According to LAK on r²SCAN geometries, a Zn atom (bonded to 4 O; 3.70 Å from the defect) at an O vacancy (charge +2; the missing O was bonded to 4 Zn; nearest metals Zn at 2.0 Å, Zn at 2.2 Å, Zn at 2.6 Å, Zn at 2.9 Å and Zn at 3.3 Å) in Ga-Zn-O in the amorphous phase (Ga:Zn at. ratio 1:5) (remark: such values missed their lab check; a learned potential made the glass) has a quadrupole coupling C_Q of ⁶⁷Zn of -29.7 MHz.
At the DFT (r2SCAN) level, a Zn atom (bonded to 4 O; 3.86 Å from the defect) at an O vacancy with one H 2.8 Å away (charge -1; as H on metal; the missing O was bonded to 3 Ga; the metals nearest to the vacant site are Ga at 1.5 Å, Ga at 1.6 Å, Ga at 2.5 Å, Zn at 3.3 Å and Zn at 3.7 Å) in Ga-Zn-O in the amorphous phase (Ga:Zn at. ratio 1:2) (remark: such values missed their lab check; a learned potential made the glass; metals trap two of the electrons, and in HSE06 such forms are almost never as stable as charge +1) shows a quadrupole coupling C_Q of ⁶⁷Zn of 27.7 MHz and a field-gradient asymmetry η of 0.62.
According to HSE06 on r²SCAN geometries, a Zn atom (bonded to 4 O at 1.91 to 2.01 Å) in a-In–Ga–Zn–O with cation ratio In:Ga:Zn = 1:3:6 (defect-free, quenched sample 6) (remark: such values missed their lab check; a learned potential made the glass) has a quadrupole coupling C_Q of ⁶⁷Zn of 14.1 MHz.
At the DFT (r2SCAN) level, a Zn atom (bonded to 4 O at 1.98 to 2.13 Å) in In-Zn-O in the amorphous phase (In:Zn at. ratio 1:5) (defect-free, quenched sample 5) (remark: such values missed their lab check; a learned potential made the glass) shows a quadrupole coupling C_Q of ⁶⁷Zn of 11.8 MHz and a field-gradient asymmetry η of 0.40.
At the HSE06 on r²SCAN geometries level, a Zn atom (bonded to 4 O; to 5 O without the defect; 2.46 Å from the defect) at an O vacancy (charge +2; the missing O was bonded to 2 In and 2 Zn; nearest metals In at 2.2 Å, Zn at 2.5 Å, Zn at 2.5 Å, Zn at 2.9 Å and Zn at 3.2 Å) in a-In–Ga–Zn–O with cation ratio In:Ga:Zn = 5:1:6 (remark: such values missed their lab check; a learned potential made the glass; includes a lasting rearrangement of the glass) shows a quadrupole coupling C_Q of ⁶⁷Zn of 19.1 MHz.
At the LAK on r²SCAN geometries level, a Zn atom (bonded to 5 O; to 4 O without the defect; 3.41 Å from the defect) at an O vacancy holding one H (charge +1; as H on metal; the missing O was bonded to 2 In and 2 Zn; nearest metals Zn at 1.9 Å, In at 2.1 Å, In at 2.2 Å, Zn at 2.7 Å and Zn at 3.4 Å) in In-Zn-O in the amorphous phase (In:Zn at. ratio 1:2) (remark: such values missed their lab check; a learned potential made the glass; includes a lasting rearrangement of the glass) shows a quadrupole coupling C_Q of ⁶⁷Zn of 32.2 MHz.
At the HSE06 on r²SCAN geometries level, a Zn atom (bonded to 4 O at 1.93 to 2.09 Å) (the higher in coupling of 2 such) in a-In–Ga–Zn–O with cation ratio In:Ga:Zn = 1:1:4 (defect-free, quenched sample 6) (remark: such values missed their lab check; a learned potential made the glass) shows a quadrupole coupling C_Q of ⁶⁷Zn of 16.7 MHz.
At the HSE06 on r²SCAN geometries level, a Zn atom (bonded to 4 O; to 5 O without the defect; 2.27 Å from the defect) at interstitial H (charge -1; as a hydroxyl; nearest metals Zn at 2.3 Å, Zn at 2.4 Å, Zn at 2.5 Å, Zn at 2.5 Å and Zn at 2.5 Å) in In-Zn-O in the amorphous phase (In:Zn at. ratio 1:3) (remark: such values missed their lab check; a learned potential made the glass; it may ionize in a larger cell; metals trap two of the electrons, and in HSE06 such forms are almost never as stable as charge +1) shows a quadrupole coupling C_Q of ⁶⁷Zn of 21.3 MHz.
At the LAK on r²SCAN geometries level, a Zn atom (bonded to 4 O; to 5 O without the defect; 3.06 Å from the defect) at two interstitial H from a split H2 (charge 0; as one H on metal and a hydroxyl; the metals nearest to either H are Zn at 1.7 Å, In at 2.1 Å, In at 2.6 Å, In at 2.8 Å and In at 2.9 Å) in In-Zn-O in the amorphous phase (In:Zn at. ratio 2:1) (remark: such values missed their lab check; a learned potential made the glass) shows a quadrupole coupling C_Q of ⁶⁷Zn of 26.7 MHz.
According to DFT (r2SCAN), a Zn atom (bonded to 4 O at 1.87 to 2.05 Å) in a-In–Ga–Zn–O with cation ratio In:Ga:Zn = 3:1:1 (defect-free, quenched sample 7) (remark: such values missed their lab check; a learned potential made the glass) has a quadrupole coupling C_Q of ⁶⁷Zn of -26.8 MHz and a field-gradient asymmetry η of 0.32.
At the HSE06 on r²SCAN geometries level, a Zn atom (bonded to 4 O at 1.95 to 2.06 Å) in Ga-Zn-O in the amorphous phase (Ga:Zn at. ratio 1:1) (defect-free, quenched sample 3) (remark: such values missed their lab check; a learned potential made the glass) shows a quadrupole coupling C_Q of ⁶⁷Zn of 21.0 MHz.
According to LAK on r²SCAN geometries, a Zn atom (bonded to 4 O; 2.69 Å from the defect) at an O vacancy holding one H (charge -1; as H on metal; the missing O was bonded to 1 In, 1 Ga and 1 Zn; nearest metals Zn at 1.7 Å, Ga at 1.7 Å, In at 2.3 Å, In at 2.8 Å and Zn at 3.2 Å) in a-In–Ga–Zn–O with cation ratio In:Ga:Zn = 2:1:3 (remark: such values missed their lab check; a learned potential made the glass; it may ionize in a larger cell; metals trap two of the electrons, and in HSE06 such forms are almost never as stable as charge +1) has a quadrupole coupling C_Q of ⁶⁷Zn of 24.2 MHz.
According to HSE06 on r²SCAN geometries, a Zn atom (bonded to 5 O at 1.91 to 2.23 Å) in Ga-Zn-O in the amorphous phase (Ga:Zn at. ratio 5:1) (defect-free, quenched sample 7) (remark: such values missed their lab check; a learned potential made the glass) has a quadrupole coupling C_Q of ⁶⁷Zn of 35.9 MHz.
According to HSE06 on r²SCAN geometries, a Zn atom (bonded to 4 O; 3.42 Å from the defect) at an O vacancy with one H 4.3 Å away (charge +1; as H on metal; the missing O was bonded to 3 Ga and 1 Zn; the metals nearest to the vacant site are Ga at 2.1 Å, Zn at 2.2 Å, Ga at 2.4 Å, Ga at 2.5 Å and Ga at 3.1 Å) in low-density a-InGaZnO4 model with ρ = 5.53 g·cm⁻³ (remark: such values missed their lab check; a learned potential made the glass; the structure isn't a minimum in HSE06) has a quadrupole coupling C_Q of ⁶⁷Zn of -27.7 MHz.
According to HSE06 on r²SCAN geometries, a Zn atom (bonded to 3 O at 1.86 to 1.93 Å) in amorphous Ga-Zn oxide (Ga:Zn = 2:1) (defect-free, quenched sample 8) (remark: such values missed their lab check; a learned potential made the glass) has a quadrupole coupling C_Q of ⁶⁷Zn of 50.7 MHz.